1. TlTeF5 (Pnma): perturbation theory for the dielectric response (r²SCAN) optical dielectric constant entering the Fröhlich polaron model 2.79
2. Rb2PtS2 (Immm): perturbation theory for the dielectric response (r²SCAN) optical dielectric constant entering the Fröhlich polaron model 4.97